Calculated properties

[r2SCAN on r2SCAN+rVV10 geometries] freestanding (110)-oriented rutile TiO2 (P42/mnm) film 4 cation layers thick, 2×1 lateral supercell (A = 38 Å²), top and bottom surfaces each carrying 2 NH3 (remark: not checked against measurements; these methods wrongly put other TiO2 phases below rutile): 0 K formation energy E_f relative to bulk rutile (P42/mnm) and NH3(g) = -10.3 meV per cation